formula & symmetry & system & method & result & experiment \\
\hline
ZnCd$_2$S$_2$Se & Imm2 & (100) surface plane, 4.1-Å-thick slab & DFT-HSE06 & electron affinity 3.28 eV & - \\
InBNSb & P3m1 & - & rev-vdW-DF2 & average DOS within approximately ±0.2 eV of the Fermi level 0.146 states/eV per atom; Hill-averaged shear modulus G$_H$ 42.26 GPa; Young's modulus (Voigt–Reuss–Hill average) 108.4 GPa; single-crystal elastic constant C11 155.3 GPa; single-crystal elastic constant C12 60.05 GPa; single-crystal elastic constant C13 28.80 GPa & - \\
cubic boron arsenide & F$\bar{4}$3m & (110) surface plane, 15.2-Å-thick slab & DFT-PBEsol & valence band maximum below the vacuum level 5.09 eV & - \\
rock-salt ZnO & Fm-3m & - & PBEsol+D3 & calculated E$_{gap}$ 1.13 eV & ZnO (P63mc): band gap 3.2 eV (bulk) \\